HSE06 on r2SCAN geometries predicts that an In atom (bonded to 6 O; 3.37 Å from the defect) at an O vacancy holding two H (charge 0; as two H on metals; the missing O was bonded to 2 In and 2 Zn; nearest metals Zn at 2.0 Å, In at 2.1 Å, In at 2.2 Å, Zn at 2.5 Å and Zn at 3.4 Å) in amorphous In-Ga-Zn oxide (In:Ga:Zn = 2:1:1) (remark: such values missed their lab check, which had only other elements; a learned potential made the glass) has a quadrupole coupling C_Q of ¹¹⁵In of 204 MHz.

r2SCAN + T-matrix and Boltzmann transport gives the Si(Ga) defect in beta-Ga2O3 (tetrahedrally coordinated Ga site, q = +1, without scattering by free carriers, orientation-averaged) (remark: this method missed its lab check on dopants that give free carriers; the defect's scattering is probably a little low) a lattice thermal conductivity at 300 K (1e17 defects/cm³) of 18.7 W/(m K), a lattice thermal conductivity at 300 K (1e18 defects/cm³) of 18.7 W/(m K), a lattice thermal conductivity at 300 K (1e19 defects/cm³) of 18.5 W/(m K), a lattice thermal conductivity at 300 K (1e20 defects/cm³) of 16.5 W/(m K) and a lattice thermal conductivity at 300 K (1e21 defects/cm³) of 10.6 W/(m K).

r2SCAN+rVV10 predicts that W(CO)6 adsorbed on amorphous InGaZnO4 with 6.9 OH per nm² (coverage 0.86 per nm², intact) (remark: one small patch, and a learned potential made the glass; the surface is metastable, as it has a lower form) has a shortest hydrogen bond (O-H···O, from the surface's H to the acceptor) of 2.20 Å and a largest change in W-C bond length on adsorption of 0.020 Å.

r²SCAN predicts that C trapped at a vacancy of Al in TiAl3 (space group I4/mmm) (the lowest of the inequivalent Al sites, C next to 2 Ti and 3 Al) has a shortest C-Ti distance of 2.00 Å, a shortest C-Al distance of 2.03 Å and a distance of C from the nearest ideal Al site (a vacated one) of 1.87 Å.